First-principles data

Q: What does PW91 give for the CsCl-type AgSc (110) surface (d_slab = 9.6 Å) (remark: doubtful: it includes the strain energy of another functional's geometry)?
A: The surface energy is 1.12 J m-2.

Q: What does MACE-MPA-0 (machine-learned potential) give for the (010) surface plane of indium gallium nitride (InGaN2) [#26] (d_slab = 17.7 Å)?
A: The surface energy is 1.32 J m-2.

Task: estimate the PBE result for the (11-20) surface plane of breithauptite (NiSb) (d_slab = 3.9 Å).
Answer: surface energy 0.80 J m-2

Q: What does MACE-MPA-0 (machine-learned potential) give for the (0001) surface of InCu3O2 [R-3m] (9.8 Å film)?
A: The surface energy is 0.10 J m-2.

Task: estimate the r2SCAN result for the (010) surface of ZnWO4 [P2/c] (11.4 Å film).
Answer: surface energy 0.49 J m-2

Q: What does PBEsol give for the HgCaF2I2 (11-20) surface [#166] (d_slab = 5.9 Å)?
A: The surface energy is 0.15 J m-2.

Task: estimate the PBE result for the In2SeS (100) surface [#31] (d_slab = 8.2 Å).
Answer: surface energy 0.40 J m-2

Task: estimate the LDA result for the (111) surface plane of YPb3 intermetallic [#221] (d_slab = 11.3 Å) (remark: doubtful: it includes the strain energy of another functional's geometry).
Answer: surface energy 0.59 J m-2